{"compound": "rhombohedral AlF3", "system": "Mn replacing Al", "method": "DFT-HSE06", "remark": "this charge state isn't settled", "nearest-neighbor Mn-F distance (charge state +1) [Å]": 1.79, "Mn off-site displacement, q = +1 [Å]": 0.00, "nearest-neighbor Mn-F distance (charge state 0) [Å]": 1.84, "Mn off-site displacement, q = 0 [Å]": 0.00, "nearest-neighbor Mn-F distance (charge state -1) [Å]": 2.03, "Mn off-site displacement, q = -1 [Å]": 0.00}